DFT results

1. germanium(II) sulfide (GeS), Cl atom occupying a S lattice site in a sheet, 1-in-16 replacement: MACE-MPA-0 (machine-learned potential) substitution energy E_sub -0.10 eV
2. scandium orthotantalate (ScTaO4) in Pnc2, Zr atom occupying a Sc lattice site, 1-in-4 replacement: PBEsol substitution energy E_sub 1.40 eV
3. ε-Fe2N-type tungsten hemicarbide, F atom occupying a C lattice site (site 1 of 2), 1-in-9 replacement: SCAN (remark: doubtful: it includes the strain energy of another functional's geometry) substitution energy E_sub 2.75 eV
4. IrWO5 in Amm2, Ta substituting for W, 1 in 4: r2SCAN substitution energy E_sub -2.63 eV
5. Cd3ZnS2Se2 in P3m1, Ag substituting for Zn, 1 in 4: LAK (remark: doubtful: it includes the strain energy of another functional's geometry) substitution energy E_sub 2.08 eV
6. Mg2CdO3 in P-3m1, N substituting for O (next to 3 Cd and 3 Mg), 1 in 12: MACE-MPA-0 (machine-learned potential) substitution energy E_sub 4.54 eV
7. InAlAsSb in P3m1, Te substituting for Sb, 1 in 9: PBEsol (remark: doubtful: it includes the strain energy of another functional's geometry) substitution energy E_sub -0.12 eV
8. Ta6SnPb in Pm-3, Ga substituting for Pb, 1 in 4: PET-MAD-S 1.6 (machine-learned potential) substitution energy E_sub -1.42 eV
9. In2GaAs3 in P3m1, Si atom occupying a Ga lattice site (site 1 of 2), 1-in-6 replacement: PBE (remark: doubtful) substitution energy E_sub 1.06 eV
10. NbWMo2S8 in Pmm2, I atom occupying a S lattice site (site 4 of 4), 1-in-16 replacement: SevenNet-0 (machine-learned potential) (remark: doubtful: it includes the strain energy of another functional's geometry) substitution energy E_sub 0.75 eV
11. SnSi5C6 in Cm, Sb substituting for Sn, 1 in 4: PBEsol substitution energy E_sub 1.04 eV
12. cubic double perovskite barium magnesium tungstate, Sb atom occupying a Mg lattice site, 1-in-4 replacement: PBEsol substitution energy E_sub 6.41 eV
13. TiNb2TaC4 in P2/m, Sc atom occupying a Ta lattice site, 1-in-4 replacement: PBEsol substitution energy E_sub -0.23 eV
14. ordered In0.5Ga0.5Se0.75Te0.25 in P3m1, Sb atom occupying a Te lattice site, 1-in-4 replacement: PBE+D3(BJ) substitution energy E_sub 0.95 eV
15. lutetium(III) fluoride (LuF3) in P-3m1, Zr atom occupying a Lu lattice site, +1.2% biaxial strain in the (0001) plane, 1/9 doping: PBE (remark: doubtful) substitution energy E_sub 3.57 eV
16. LaAu in Cmcm, Cu atom occupying an Au lattice site, -0.5% biaxial strain in the (001) plane, 1/12 doping: vdW-DF (remark: doubtful: it includes the strain energy of another functional's geometry) substitution energy E_sub 1.34 eV
17. ZnSiCS in R3m, P atom occupying a C lattice site, 1-in-7 replacement: PET-OMAD-S (machine-learned potential) substitution energy E_sub -1.70 eV
18. AuAlAsBr in Cc, Si atom occupying an Al lattice site, 1-in-8 replacement: PBE+D3 (remark: doubtful: it includes the strain energy of another functional's geometry) substitution energy E_sub 1.98 eV
19. Y2Sc2AlN5 in R3m, Hf atom occupying an Y lattice site (site 1 of 2), 1-in-6 replacement: BLYP (remark: doubtful: it includes the strain energy of another functional's geometry) substitution energy E_sub -0.63 eV
20. CdMg3O4 in P-4m2, Al substituting for Mg (site 2 of 2), 1 in 12: MACE-MPA-0 (machine-learned potential) substitution energy E_sub -1.03 eV
21. lutetium nickel borocarbide (LuNi2B2C) in I4/mmm, S atom occupying a B lattice site, 1-in-10 replacement: PBEsol substitution energy E_sub 1.08 eV
22. ordered Ge0.125Si0.875 in P-43m, Al atom occupying a Si lattice site (next to 1 Ge and 3 Si), 1-in-28 replacement: PBEsol substitution energy E_sub 0.75 eV
23. AlBN2 in Pm, O atom occupying a N lattice site (4-fold site), 1-in-16 replacement: r2SCAN substitution energy E_sub -1.14 eV
24. GeSi5 in P-1, C atom occupying a Ge lattice site, 1-in-4 replacement: RPBE (remark: doubtful: it includes the strain energy of another functional's geometry) substitution energy E_sub 1.74 eV